Simulation summary

[r²SCAN+rVV10] tetragonal Bi2AuCa in I4/mmm, no. 139: reflectance at 450 nm = 60 %, reflectance at 550 nm = 60 %, reflectance at 633 nm = 60 %, reflectance at 650 nm = 60 %